| crystal | space group | case | method | remark | result |
|---|---|---|---|---|---|
| Co3AlB2 | P6422 | - | DFT-PBE | - | unit-cell edge length a 4.770 Å; cell parameter along the c axis 8.704 Å |
| Li2Fe3NbO8 | R-3m | - | revTPSS | not the ground state | magnetization M 1.1 μB/atom |
| Ge3Hf3N8 | P-6 | - | DFT-PBE | - | lowest zone-center optical phonon frequency (negative if imaginary) 67.41 cm-1; one-third of the trace of the high-frequency dielectric tensor 5.858; n∞ (orientational average) 2.420 |
| SiO2 | P6422 | +0.75% uniaxial strain along [1-100] | non-SCC DFTB (tight binding) | - | E(ε) − E(0) 0.284 meV per atom; uniaxial normal stress (compression negative) 0.938 GPa |
| CuPt | P4/mmm | - | DFT-r2SCAN | - | near-Fermi-level density of states (DOS, window half-width ≈ 0.2 eV) 0.827 states/eV per atom |
| CSi7 | Cm | -1.5% (001) biaxial strain | GFN1-xTB (tight binding) | - | near-Fermi-level density of states (DOS, window half-width ≈ 0.2 eV) 0.038 states/eV per atom; E(ε) − E(0) 4.890 meV per atom; avg. in-plane stress (+ = tension) -2.794 GPa |
| Ag3Au3Sb2 | R3m | - | DFT-PBEsol | - | volume per atom 19 Å^3/atom |
| HfTi2SnS8 | C2/m | - | PET-OMAD-S (machine-learned potential) | - | ΔEf -1.1 eV per atom |
| MgGa2GeN4 | I-4 | +0.75% (001) biaxial strain | DFT-PBEsol | without LO-TO splitting | highest phonon wavenumber at q = 0 (without LO–TO splitting) 688 cm-1 |
| SnSiGe2 | P3m1 | +1% biaxial strain in the (0001) plane | DFT (LDA) | - | strain along the (0001) plane normal -0.376 % |
| ZrPCl | P3m1 | +1.2% (0001) biaxial strain | r2SCAN+rVV10 | - | volume per atom 24 Å^3/atom |
| CdZnBr2I2 | Pmm2 | - | PBE+D3(BJ) | - | mass per unit volume 4.794 g cm⁻³; mean nearest-neighbour (NN) spacing 2.610 Å; unit-cell edge length a 4.111 Å; lattice constant b 4.147 Å; cell parameter along the c axis 12.02 Å; ⟨dNN⟩ (Zn site, 4-fold coordination) 2.552 Å |
| Si2GeSn | P-6m2 | +1.2% (0001) biaxial strain | DFT (LDA) | - | volume per atom 24 Å^3/atom |
| SiGe5N8 | Pm | - | B3LYP | - | calculated Eg^dir 4.490 eV |
| AgBiCl4 | C2/m | - | DFT-HSE06 | - | calculated E_gap 2.9 eV |
| Hf2Ti2VN5 | I4/mmm | +1% (001) biaxial strain | DFT-PBEsol | - | volume per atom 10 Å^3/atom |
| GaAlN2 | P3m1 | +2.4% (0001) biaxial strain | DFT-PBEsol | - | calculated Eg^dir 2.193 eV |
| LaLuSi2O7 | C2 | shear strain of +2.25% between the [100] and [010] directions | DFT-r2SCAN | - | calculated Eg^dir 5.282 eV |
| NiCu8Al3 | I-4m2 | - | DFT-PBEsol | - | near-Fermi-level density of states (DOS, window half-width ≈ 0.4 eV) 0.347 states/eV per atom |
| Ba2ZrSnO6 | P4/mmm | -0.5% uniaxial strain along [100] | SevenNet-l3i5+D3(BJ) (machine-learned potential) | - | volume per atom 15 Å^3/atom |
| Li3Cu | Pm-3m | - | DFT-PBEsol | doubtful | avg. Fermi velocity vF 6.367 10⁵ m/s |
| Rb3Ge3Br2ClI6 | Cm | +0.75% biaxial strain in the (001) plane | HSE06@PBE | - | calculated Eg^dir 0.938 eV |
| GeSiO4 | Cmmm | uniaxial strain ε = -0.75% along [100] | DFT-PBEsol | - | E(ε) − E(0) 0.866 meV per atom; uniaxial normal stress (compression negative) -3.792 GPa |
| Bi5AsSe3Te3 | P3m1 | - | rVV10 | - | calculated Eg^dir 0.220 eV |